Random substitution of hafnium by tungsten in cubic hafnium nitride (HfN) in Fm-3m, no. 225 (2.9 per 100 lattice sites, or 6% of the Hf sites) was studied in PBEsol, where its closest W···W contact equals 3.28 Å, its minimum W–Hf nearest-neighbor distance equals 2.97 Å, its minimum W–N nearest-neighbor distance equals 2.19 Å, its closest Hf···Hf contact equals 3.08 Å, its minimum Hf–N nearest-neighbor distance equals 2.18 Å and its closest N···N contact equals 3.01 Å.
Within PBEsol, random substitution of tungsten by silicon in tetragonal tungsten silicide (WSi2) in I4/mmm, no. 139 (5.8 per 100 lattice sites, or 17% of the W sites) is found to have a closest W···W contact of 3.10 Å, a minimum W–Si nearest-neighbor distance of 2.51 Å and a closest Si···Si contact of 2.35 Å.